formula  space group  system  theory  remark  near-EF spin polarization [%]
Fe₁₁Si₅  #221  Ge_Si center (site 2 of 3), 1 of 10 replaced  GGA-PBEsol  doubtful: the average over energy may be far from the value at the Fermi level itself, and can even change the other way  36.66